Calculated properties

- Zn₂Cu [No. 129], biaxially strained by -2.4% in the (001) plane: DFT-r2SCAN a 2.742 Å, unit cell dimension c 10.46 Å, density 8.205 g cm⁻³, mean NN distance 2.574 Å, min. Cu–1NN distance 2.496 Å, maximum first-shell bond length around copper 2.742 Å [observed: unstrained Zn2Cu (danbaite, cubic): density = 7.36 g/cm³ (calculated from cell, X-ray)]